DFT results

compound	symmetry	method	volume per atom [Å³/atom]
Ra₂ZrSe₄	Pbam	r2SCAN+rVV10	32.6